{"formula": "BaSn₂F₅I", "sg": "Pmma, orthorhombic", "case": "neutral F vacancy (site 2 of 3), 36-atom supercell", "xc": "r²SCAN", "net spin magnetic moment per cell [μB]": 1, "maximum atom-resolved spin moment [μB]": 0.054}
{"formula": "InGaN₂", "sg": "Amm2, orthorhombic", "case": "neutral Ga vacancy (site 1 of 2), 32-atom supercell", "xc": "r²SCAN", "net spin magnetic moment per cell [μB]": 3, "maximum atom-resolved spin moment [μB]": 0.670}